CaBi2O4 [Fdd2], (010) surface, 6.0 Å film | HSE06 | calculated band gap 3.5 eV
Co2Al3Si [Fd-3m], neutral carbon interstitial defect (C_i), relative to the pure elements, supercell of 24 atoms | AM05 (remark: doubtful: it includes the strain energy of another functional's geometry) | formation energy 2.6 eV
CuGeNO [Pmc2_1], (010) facet, 6.7 Å thick | PBEsol | surface energy 1.2 J/m2
ordered InP0.5Sb0.5 [I-42d], (110) facet, 8.8 Å thick | rMS-RPBEl (remark: doubtful: it includes the strain energy of another functional's geometry) | surface energy 0.4 J/m2
Sc2SnAs [R-3m], hafnium atom occupying a scandium lattice site (Hf_Sc), 1 out of 14 | PBEsol | density of states within about 0.4 eV of the Fermi level 0.374 states/eV per atom
Y2RhGa3 [P6_3/mmc] | HSE06 (remark: doubtful: it includes the strain energy of another functional's geometry) | formation energy -0.9 eV/atom
Mn5Co6Si [Immm], (001) facet, 17.8 Å thick | r²SCAN | net magnetic moment 1.9 μB/atom
NbW2 [P-3m1], (10-10) facet, 3.9 Å thick | r²SCAN | work function 4.4 eV
Co3Ni3Cu [P6_3/m], (0001) facet, 10.0 Å thick | MACE-MPA-0 (machine-learned potential) | surface energy 2.0 J/m2
Pd7BiAs2 [Fmmm] | PBEsol | lattice constant a 5.771 Å | lattice constant b 5.776 Å | lattice constant c 19.97 Å | density 11.02 g/cm³ | mean distance to the nearest neighbour 2.563 Å | mean distance from Bi to its 12 nearest neighbours 2.914 Å
CsGaSe2 [C2/c], neutral vacant gallium site (Va_Ga), relative to the pure elements, supercell of 32 atoms | PET-OMat-S (machine-learned potential) | formation energy 3.1 eV
MoPt3 [I4/mmm], (100) surface, 7.7 Å film | PBEsol | density of states within about 0.2 eV of the Fermi level 0.859 states/eV per atom
Fe2Ga3 [P-3m1], (0001) facet, 14.6 Å thick | PBEsol | density of states within about 0.2 eV of the Fermi level 0.761 states/eV per atom | spin polarisation near the Fermi level -48.37 % | largest spin moment on one atom 2.059 μB
CuGa2PS2 [I-4m2] | HSE06 | lattice constant a 3.791 Å | lattice constant c 16.25 Å | density 4.239 g/cm³ | mean distance to the nearest neighbour 2.326 Å | mean distance from S to its 4 nearest neighbours 2.323 Å
BiSbS3 [C2/m] | HSE06+D3(BJ) | mean electron effective mass 0.24 m_e
LaFe [R-3m], (11-20) surface, 7.9 Å film | HSEsol | density of states within about 0.2 eV of the Fermi level 0.731 states/eV per atom | spin polarisation near the Fermi level -32.91 %
RuPt12Pd3 [P4/mmm], copper atom occupying a platinum lattice site (Cu_Pt) (site 3 of 5), 1 out of 24 | PBEsol | lattice constant a 3.884 Å | lattice constant c 15.60 Å | mean distance from the doped site to its 12 nearest neighbours 2.742 Å | change in volume per atom -0.625 %
FeSn2 [Fmmm], silicon atom occupying a tin lattice site (Si_Sn) (site 2 of 2), 1 out of 24 | r²SCAN (remark: doubtful: it includes the strain energy of another functional's geometry) | substitution energy 0.4 eV
Ag3TeSe4 [Pmn2_1], (010) facet, 14.5 Å thick | r²SCAN | surface energy 0.1 J/m2
double perovskite Sr2AlNbO6, gallium atom occupying a niobium lattice site (Ga_Nb), 1 out of 4 | PBEsol+SOC (remark: doubtful: the moment doesn't fit the electron count, so bands are partly filled on this k-mesh) | net spin moment of the cell 1.332 μB | largest spin moment on one atom 0.100 μB | largest orbital moment on one atom, in size 0.004 μB
Hf3TiSe8 [R-3m] | HSE06+D3 | calculated band gap 0.7 eV
CaRuPtSi2 [I-4m2], neutral ruthenium-on-platinum antisite defect (Ru_Pt), 25 atoms per supercell | r²SCAN | density of states within about 0.4 eV of the Fermi level 0.357 states/eV per atom
Y2Pt2Bi [P4/mbm] | BEEF-vdW (remark: doubtful) | density of states within about 0.2 eV of the Fermi level 0.418 states/eV per atom
CeAgAs2 [P4/nmm], (100) surface, 6.1 Å film | r²SCAN | net magnetic moment 0.1 μB/atom